Calculated properties

HSE06 gives AlZnON (Pmc2_1, orthorhombic) an enthalpy of formation of -1.58 eV atom⁻¹.
r²SCAN+rVV10 gives the (11-24) surface plane of ordered Zr0.5Ti0.5B2 (P6/mmm, hexagonal) a surface energy σ of 3.51 J m⁻².